* TaMo3Se8 (P-6m2), +0.8% biaxial strain in the (0001) plane: PBE+D3(BJ) out-of-plane strain ε_⊥ for the (0001) orientation -0.275 %
* WMoS4, sheet: DFT-PBE avg. NN distance r_NN 2.414 Å, thickness between the outermost atoms 3.135 Å, cell length a 3.186 Å, unit-cell edge length b 5.518 Å, average nearest-neighbor distance at the 3-coordinate S site 2.416 Å
* rhombohedral TaSiC₂ (R3m, #160), -0.8% [11̄00] uniaxial strain: DFT-r2SCAN volume per atom 12.2 Å^3/atom
* Li2HfWO6 (R3): HSE06@PBE calculated E_gap 4.86 eV